DFT results

When a Ga atom (bonded to 4 O; 3.10 Å from the defect) at an O vacancy (charge +2; the missing O was bonded to 1 Ga and 3 Zn; nearest metals Zn at 2.1 Å, Zn at 2.1 Å, Ga at 2.1 Å, Zn at 2.3 Å and Ga at 3.1 Å) in InGaZnO<sub>4</sub> in the amorphous phase is calculated with DFT-r2SCAN (remark: such values missed their lab check; a learned potential made the glass), the quadrupole coupling C_Q of ⁷¹Ga is 13.8 MHz and the field-gradient asymmetry η is 0.77.